Computed values

Q: What does r²SCAN+rVV10 give for Ti2Ni (I4/mmm) (+2.4% biaxial strain in the (001) plane)?
A: The near-Fermi-level density of states (DOS, window half-width ≈ 0.2 eV) is 0.682 states/eV per atom, the average electron speed at the Fermi level is 3.805 10⁵ m/s, the ΔE vs. the undeformed cell is 10.73 meV/atom and the average in-plane normal stress (+ tensile, − compressive) is 5.104 GPa.

Q: What does OFR2 give for OsSi2 (No. 225)?
A: The near-Fermi-level density of states (DOS, window half-width ≈ 0.2 eV) is 0.654 states/eV per atom and the average electron speed at the Fermi level is 6.411 10⁵ m/s.

Task: estimate the GGA-PBEsol result for Ti2TaSn (No. 225).
Answer: near-Fermi-level density of states (DOS, window half-width ≈ 0.2 eV) 0.792 states/eV per atom, average electron speed at the Fermi level 3.149 10⁵ m/s, shear modulus (VRH average) 47.59 GPa, E_Hill 129.1 GPa, elastic modulus C11 194.9 GPa and elastic modulus C12 127.4 GPa

Task: estimate the HSE03 result for Ir2CuAl (No. 99) (in the Ag2CuAl lattice).
Answer: near-Fermi-level density of states (DOS, window half-width ≈ 0.2 eV) 0.673 states/eV per atom and average electron speed at the Fermi level 3.874 10⁵ m/s